Computed values

We ran GGA-PBEsol on a strontium atom occupying a lanthanum lattice site (11-fold site) in La5Ni5Cu2 [C2/m] (on 1 of 15 sublattice sites) and found that its near-Fermi-level density of states (DOS, window half-width ≈ 0.4 eV) is 0.680 states/eV per atom. When an antimony atom occupying a germanium lattice site in La3GeS2 [P-3m1] (on 1 of 4 sublattice sites) is calculated with HSE, the near-Fermi-level density of states (DOS, window half-width ≈ 0.4 eV) is 0.319 states/eV per atom.